Calculations on the band of the rock of SiH3 bonded to Si (mixed with the motion of the slab's own bonds; Si-Cl stretch of Cl bonded to Si; 2 modes per cell) at the reacting site after the step SiH3Cl(g) → SiH3* + Cl* (at the two atoms of one dimer (bare Si and bare Si)) on otherwise H-covered Si(001)-2×1 (2.4 nm² cell) with rev-vdW-DF2 (remark: the product may have lower forms) yield an intensity-weighted mean harmonic frequency of 508 1/cm.
With PBEsol, we obtain for the band of the antisymmetric deformation of SiH3 bonded to Ge (2 modes per cell) at the reacting site after the step SiH4(g) → SiH3* + H* (at the two atoms of one dimer (bare Ge and bare Ge)) on Ge(001)-(2×1):Cl surface (termination intact outside the sites involved) (2.6 nm² supercell) (remark: the product may have lower forms) an intensity-weighted mean harmonic frequency of 875 1/cm.
With PBEsol, we obtain for the band of the bend of OH bonded to Ta (one mode per cell) at the reacting site after the step Ta-O-H* + HfCl4 → Ta-O-HfCl3* + HCl (earlier: TaCl5 binds at O-H and loses Cl as HCl, then H2O replaces the grafted group's Cl with OH, releasing HCl (four times)) on α-cristobalite SiO2(101) with 4.9 single silanols per nm² (1.6 nm² cell) (remark: such values missed their lab check in r2SCAN+rVV10; the product may have lower forms) a band position (harmonic approximation) of 501 1/cm.
Calculations on the band of the umbrella of CH3 bonded to Al (one mode per cell) at the reacting site after the step AlMe3 → AlMe2* + Me* on Ru(0001), with a quarter layer of O in hcp hollows (2×2) (1.0 nm² supercell) with r2SCAN+rVV10 (remark: such values missed their lab check in r2SCAN+rVV10; the product may have lower forms) yield a band position (harmonic approximation) of 1197 1/cm and a ν̃_harm with H replaced by ²H of 941 1/cm.
With PBEsol at r2SCAN's lattice, we obtain for Ta substituting for Hf neighboring interstitial H in ferroelectric orthorhombic hafnia (charge -1, C1 symmetry, local vibrational mode: the highest of 3, mainly a stretch of Ta-H) a harmonic wavenumber ν̃ of 1634 1/cm.
Calculations on the band of the O-H stretch of weakly hydrogen-bonded OH bonded to Ga and W (one mode per cell) at the reacting site after the step O-H* + WF6 → O-WF5* + HF on amorphous InGaZnO4 with 6.9 OH per nm² (1.2 nm² cell) with PBEsol (remark: such values missed their lab check in r2SCAN+rVV10; one small patch, and a learned potential made the glass; the product may have lower forms) yield a band position (harmonic approximation) of 3515 1/cm.
With r2SCAN+rVV10, we obtain for the band of the twist of NH2 bonded to Hf and Si (mixed with the rock of NH2 bonded to Hf and Si; Si-N stretch of NH2 bonded to Si; the 2nd highest in wavenumber of 3 such; one mode per cell) at the reacting site after the step N-H* + HfBr4 → N-HfBr3* + HBr on β-Si3N4(0001) with 6.0 NH2 and 6.0 NH per nm² (1.5 nm² cell) (remark: such values missed their lab check in r2SCAN+rVV10; the product may have lower forms) a band position (harmonic approximation) of 878 1/cm.
With r2SCAN+rVV10, we obtain for a gain peak (mostly the scissor of NH2 bonded to two Mo) in the infrared difference spectrum (after less before, reacting groups only, field normal to the surface, 20 cm-1 line width) of the step N2H4 → NH2* + NH2* (N2H4 dissociates at its N-N bond) on bare Mo(110) surface (1.1 nm² supercell) (remark: such values missed their lab check in r2SCAN+rVV10; the product may have lower forms) a band position (harmonic approximation) of 1535 1/cm.
With rev-vdW-DF2, we obtain for the band of the bend of OH bonded to Al and Hf (the higher in wavenumber of 2 such; one mode per cell) at the reacting site after the step O-H* + HfCl4 → O-HfCl3* + HCl on AlN(101̄0) with OH and H coadsorbed one per site on all first-layer Al and N atoms respectively (0.9 nm² supercell) (remark: the product may have lower forms) a band position (harmonic approximation) of 1059 1/cm.
With HSE06 at r2SCAN's lattice, we obtain for Ge substituting for Y neighboring Si substituting for Y in cubic yttria (Ia3̄, No. 206) (charge +2, C1 symmetry, local vibrational mode: the 3rd highest of 4 found about its light atoms) (remark: its lab check passed, but had no case like this) a harmonic wavenumber ν̃ of 767 1/cm.